First-principles data

Task: estimate the transition-state theory on HSE06-D3(BJ)//r2SCAN+rVV10 result for the reaction [C2H3O2]* + Ru(EtCp)2 → EtCp* + [C2H3O2]Ru(EtCp) (Ru(EtCp)2 = bis(ethylcyclopentadienyl)ruthenium) at a full inhibitor layer of acetic acid (bound by AcOH + OH* → C2H3O2* + H2O; 3.4 per nm²), less one molecule per cell, on W native oxide, modeled as a-WO3 with 4.1 OH/nm² (1.46 nm² cell, gas at 10 Pa) (remark: not checked against measurements; a higher saddle may lie on the way; an inhibitor lifts off the surface, over an unknown barrier; from a constrained structure, not a true saddle; its electronic state is in doubt; may be too low, as electrons probably enter the slab's coarsely sampled conduction band; one patch of a glass that a learned potential made; with estimated vibrations).
Answer: log10(k/s⁻¹) from the adsorbed state at 250 °C -13.8

Task: estimate the r2SCAN result for an O atom (bonded to 2 In, 1 Ga and 1 Zn; 3.27 Å from the defect) at interstitial H (charge +1; as a hydroxyl; nearest metals Ga at 2.5 Å, Ga at 2.6 Å, In at 2.6 Å, In at 2.7 Å and In at 2.7 Å) in amorphous InGaZnO4 cooled from the melt at 3 K/ps (remark: such values missed their lab check; a learned potential made the glass).
Answer: C_Q (e²qQ/h) of ¹⁷O 2.44 MHz and quadrupolar asymmetry parameter ηQ 0.42

Q: What does RPBE + Boltzmann transport with electron-phonon scattering give for half-Heusler MgAuSn (remark: the same calculation in r2SCAN missed its lab check)?
A: The resistivity due to electron-phonon scattering at 295 K is 9.31 uOhm cm and the phonon-limited electron mean free path at 295 K, calculated as ρλ divided by the phonon-limited resistivity is 13.9 nm.

Q: What does PBEsol give for t-phase HfO2 (space group P42/nmc) with 6.25 cation% Ce (clamped to the polar phase's (111) plane at +2% biaxial strain, in its own lowest orientation, one quasi-random Hf30Ce2O64 cell) (remark: not checked against measurements; the tetragonal cell is distorted, and is tetragonal only on average)?
A: The calculated band gap Eg (counting any defect levels) is 2.17 eV.

Q: What does r2SCAN give for a Zn atom (bonded to 5 O; 3.47 Å from the defect) at an O vacancy holding two H (charge +2; as one H on metal and a hydroxyl; the missing O was bonded to 1 In, 2 Ga and 1 Zn; nearest metals Zn at 1.8 Å, In at 2.0 Å, Ga at 2.4 Å, Ga at 2.8 Å and Ga at 3.2 Å) in amorphous In-Ga-Zn-O (In:Ga:Zn = 1:2:1) (remark: not checked against measurements; a learned potential made the glass; includes a lasting rearrangement of the glass; without the cell's charged background, about 0.2 eV higher per unit of positive charge; with the core hole its sign may differ)?
A: The initial-state Zn 1s core-level binding energy shift relative to the Zn average in the defect-free film is 0.01 eV and the defect-induced initial-state shift in the Zn 1s binding energy of the same atom is 0.13 eV.

Q: What does harmonic transition-state theory on RPBE//rev-vdW-DF2 give for the reaction Ru(C2H5)Cp(CO)2* → Ru(C2H4)Cp(CO)2* + H* on Ru(0001) precovered with 3.8 NH per nm² (1.59 nm² cell) (remark: may be too fast, as any rise to the separated fragments isn't counted; the reactant is unbound in this method, so this means little)?
A: The log10 k_fwd (s⁻¹) at 200 °C is 3.1, the log10 k_fwd (s⁻¹) at 300 °C is 4.8 and the log10 k_fwd (s⁻¹) at 400 °C is 6.1.

Q: What does LDA give for wurtzite ZnO with Be on 25% of the cation sites ((0001) film at +2% biaxial strain, one quasi-random Zn36Be12O48 cell, single domain) (remark: not checked against measurements)?
A: The piezoelectric stress coefficient e33 is 1.51 C/m², the piezoelectric stress coefficient e31 is -0.45 C/m², the piezoelectric stress coefficient e15 is -0.36 C/m² and the effective piezoelectric stress coefficient e31,f of a clamped film is -1.19 C/m².

Task: estimate the LAK on r2SCAN geometries result for a Ga atom (bonded to 4 O; 2.48 Å from the defect) at interstitial H (charge -1; as a hydroxyl; nearest metals Ga at 2.5 Å, Zn at 2.7 Å, In at 2.7 Å, Zn at 3.1 Å and In at 3.2 Å) in amorphous In-Ga-Zn-O (In:Ga:Zn = 4:1:1) (remark: such values missed their lab check; a learned potential made the glass; it may ionize in a larger cell; metals trap two of the electrons, and in HSE06 such forms are almost never as stable as charge +1).
Answer: C_Q (e²qQ/h) of ⁷¹Ga 21.7 MHz

Task: estimate the HSE06 at r2SCAN's lattice result for P at the Si position paired with C at the Si position in α-quartz SiO2 (charge +1, C1 symmetry).
Answer: average distance between the defect C atom and 3 neighboring O atoms 1.275 angstrom and defect bond length d_P-O (shortest) 1.459 angstrom

Task: estimate the dielectric-dependent range-separated hybrid r2SCAN result for O_S in free-standing monolayer 2H-MoS2 under 4% biaxial tensile strain.
Answer: stable defect charge q (EF = midgap) 0.00 e and one and only stable charge state 0.00 e

Q: What does scalar-relativistic MP2 give for the Br–Ag pair (neutral atoms, isolated) (lowest electronic state found, relative to the separate atoms) (remark: not checked against measurements)?
A: The pair potential V(r) at r = 1 Å is 182.1 eV, the pair potential V(r) at r = 1.1 Å is 112.0 eV, the pair potential V(r) at r = 1.2 Å is 69.78 eV, the pair potential V(r) at r = 1.3 Å is 43.61 eV, the pair potential V(r) at r = 1.4 Å is 26.97 eV and the pair potential V(r) at r = 1.5 Å is 16.17 eV.

Q: What does RPBE on rescaled r2SCAN geometries give for the Cl-H pair (Cl on Cu's site and interstitial H) in Cu (Fm-3m, no. 225) (108-site supercell) (remark: not checked against measurements)?
A: The binding energy of the lowest-energy configuration found (positive = attractive) is 0.077 eV.